According to DFT-PBEsol, the AuIn$_{8}$ (110) surface (#139) (13.9 Å film) has a ⟨d$_{NN}$⟩ of 3.150 Å, a z$_{max}$ − z$_{min}$ of the slab's atomic positions of 11.55 Å and a shortest interatomic distance of 3.126 Å.

According to DFT (r2SCAN), the LaCO (010) surface (#12) (7.9 Å film) has a ⟨d$_{NN}$⟩ of 1.941 Å, a z$_{max}$ − z$_{min}$ of the slab's atomic positions of 6.113 Å and a shortest interatomic distance of 1.252 Å.

At the DFT (r2SCAN) level, the IrRh$_{2}$Pt (11$\bar{2}$0) surface (#166) (4.1 Å film) shows a ⟨d$_{NN}$⟩ of 2.559 Å, a z$_{max}$ − z$_{min}$ of the slab's atomic positions of 2.656 Å and a shortest interatomic distance of 2.427 Å.

According to hybrid DFT (HSE06), the scheelite-type CaMoO$_{4}$ (101) surface (9.5 Å film) has a ⟨d$_{NN}$⟩ of 1.853 Å, a z$_{max}$ − z$_{min}$ of the slab's atomic positions of 8.509 Å and a shortest interatomic distance of 1.731 Å.

At the DFT (r2SCAN) level, the gamma-SrRh$_{2}$As$_{2}$ (100) surface (4.0 Å film) shows a ⟨d$_{NN}$⟩ of 2.519 Å, a z$_{max}$ − z$_{min}$ of the slab's atomic positions of 3.354 Å and a shortest interatomic distance of 2.346 Å.

According to DFT (r2SCAN), the V$_{3}$Mo (001) surface (#63) (4.3 Å film) has a ⟨d$_{NN}$⟩ of 2.427 Å, a z$_{max}$ − z$_{min}$ of the slab's atomic positions of 2.140 Å and a shortest interatomic distance of 2.393 Å.

According to DFT (r2SCAN), the (010) surface of BaRu2Ge2 (Fddd) (15.7 Å film) has a ⟨d$_{NN}$⟩ of 2.584 Å, a z$_{max}$ − z$_{min}$ of the slab's atomic positions of 14.38 Å and a shortest interatomic distance of 2.347 Å.

According to DFT (r2SCAN), the Ta$_{3}$WMo$_{2}$ (100) surface (#65) (4.6 Å film) has a ⟨d$_{NN}$⟩ of 2.655 Å, a z$_{max}$ − z$_{min}$ of the slab's atomic positions of 2.327 Å and a shortest interatomic distance of 2.551 Å.

At the DFT-PBEsol level, the D022 VAl$_{3}$ (100) surface (7.5 Å film) shows a ⟨d$_{NN}$⟩ of 2.638 Å, a z$_{max}$ − z$_{min}$ of the slab's atomic positions of 5.758 Å and a shortest interatomic distance of 2.576 Å.

According to DFT (r2SCAN), the HfPtPd$_{2}$ (100) surface (#139) (5.9 Å film) has a ⟨d$_{NN}$⟩ of 2.735 Å, a z$_{max}$ − z$_{min}$ of the slab's atomic positions of 3.975 Å and a shortest interatomic distance of 2.708 Å.

According to DFT (r2SCAN), the ordered Ta$_{0.5}$Nb$_{0.5}$C (101) surface (#141) (8.0 Å film) has a ⟨d$_{NN}$⟩ of 2.076 Å, a z$_{max}$ − z$_{min}$ of the slab's atomic positions of 6.996 Å and a shortest interatomic distance of 2.012 Å.

According to HSE06+D3, a freestanding sheet of Zr$_{2}$TiS$_{6}$ (#12) (1 layer) has a ⟨d$_{NN}$⟩ of 2.478 Å, a thickness between the outermost atoms of 2.950 Å, a lattice parameter along the a axis of 3.583 Å and a length of lattice vector b of 18.60 Å.

At the hybrid DFT (HSE06) level, the GaNbO$_{4}$ (010) surface (#30) (7.0 Å film) shows a ⟨d$_{NN}$⟩ of 1.797 Å, a z$_{max}$ − z$_{min}$ of the slab's atomic positions of 7.553 Å and a shortest interatomic distance of 1.701 Å.

At the hybrid DFT (HSE06) level, the (10-10) surface of MgSc2SnO6 (P-3m1) (5.8 Å film) shows a ⟨d$_{NN}$⟩ of 2.014 Å, a z$_{max}$ − z$_{min}$ of the slab's atomic positions of 4.661 Å and a shortest interatomic distance of 1.861 Å.

At the DFT (r2SCAN) level, the Ag$_{4}$CuS$_{2}$ (0001) surface (#166) (7.1 Å film) shows a ⟨d$_{NN}$⟩ of 2.487 Å, a z$_{max}$ − z$_{min}$ of the slab's atomic positions of 4.492 Å and a shortest interatomic distance of 2.246 Å.

According to DFT (r2SCAN), the (100) surface of LaAu2ZnGa (I-4m2) (6.5 Å film) has a ⟨d$_{NN}$⟩ of 2.687 Å, a z$_{max}$ − z$_{min}$ of the slab's atomic positions of 4.780 Å and a shortest interatomic distance of 2.509 Å.

According to DFT-PBEsol, a thin film exposing the (110) face of MgIr$_{8}$ (about 12 Å thick ({100} on the underlying cubic axes), with Co for the outermost Ir) has a ⟨d$_{NN}$⟩ of 2.554 Å, a thickness between the outermost atoms of 9.077 Å and a minimum distance d$_{min}$ from a substitution site to any atom in the rest of the slab of 2.494 Å.

According to DFT (r2SCAN), the Mg$_{2}$TaPt$_{3}$ (110) surface (#123) (8.1 Å film) has a ⟨d$_{NN}$⟩ of 2.707 Å, a z$_{max}$ − z$_{min}$ of the slab's atomic positions of 6.729 Å and a shortest interatomic distance of 2.644 Å.

At the DFT (r2SCAN) level, the Sr$_{2}$ZnPBi (110) surface (#36) (8.5 Å film) shows a ⟨d$_{NN}$⟩ of 2.652 Å, a z$_{max}$ − z$_{min}$ of the slab's atomic positions of 8.280 Å and a shortest interatomic distance of 2.327 Å.

At the DFT (r2SCAN) level, the Sc$_{3}$BiTe$_{2}$ (001) surface (#71) (6.2 Å film) shows a ⟨d$_{NN}$⟩ of 2.893 Å, a z$_{max}$ − z$_{min}$ of the slab's atomic positions of 4.368 Å and a shortest interatomic distance of 2.812 Å.

At the DFT (r2SCAN) level, the Hf$_{3}$RhCu$_{2}$ (110) surface (#123) (9.2 Å film) shows a ⟨d$_{NN}$⟩ of 2.680 Å, a z$_{max}$ − z$_{min}$ of the slab's atomic positions of 7.121 Å and a shortest interatomic distance of 2.658 Å.

According to hybrid DFT (HSE06), the MgCdZnTe$_{3}$ (100) surface (#44) (8.9 Å film) has a ⟨d$_{NN}$⟩ of 2.699 Å, a z$_{max}$ − z$_{min}$ of the slab's atomic positions of 7.303 Å and a shortest interatomic distance of 2.613 Å.

According to DFT (r2SCAN), the BaCa$_{3}$Pd (100) surface (#107) (8.6 Å film) has a ⟨d$_{NN}$⟩ of 2.863 Å, a z$_{max}$ − z$_{min}$ of the slab's atomic positions of 6.433 Å and a shortest interatomic distance of 2.780 Å.

At the DFT (r2SCAN) level, the (100) surface of SrCaTi2O6 (I-42m) (8.1 Å film) shows a ⟨d$_{NN}$⟩ of 1.990 Å, a z$_{max}$ − z$_{min}$ of the slab's atomic positions of 7.385 Å and a shortest interatomic distance of 1.764 Å.